Simulation summary

## substitutional H on an O site (H_O) in low-density amorphous InGaZnO4 (5.53 g/cm³), q = -1, H–Ga = 1.58 Å, nearest O at 2.76 Å from H
r²SCAN results
remark: a learned potential made the glass; this method's wavenumbers just missed their lab check
harmonic ν_max of H: 1796 1/cm
net Bader charge of H: -0.43 e